Simulation summary

PBEsol + Boltzmann transport with a constant mean free path run on LaAuCd [P-62m, No. 189], r2SCAN-optimized geometry (remark: the same calculation in r2SCAN missed its lab check) finished: apparent Hall density at T = 295 K based on the magnitude of the average RH = 9.75 ×10²² cm⁻³, ratio of Hall mobility to mean free path (in nm) at 295 K = 0.401 cm2/V·s
r2SCAN with spin–orbit coupling + Boltzmann transport with a constant mean free path run on LuNiGa₂ [Cmcm, No. 63], relaxed using the r2SCAN functional, a the shortest axis and b the longest (remark: the same calculation in r2SCAN missed its lab check) finished: apparent Hall density at T = 295 K based on the magnitude of the average RH = 1.70 ×10²² cm⁻³, ratio of Hall mobility to mean free path (in nm) at 295 K = 2.22 cm2/V·s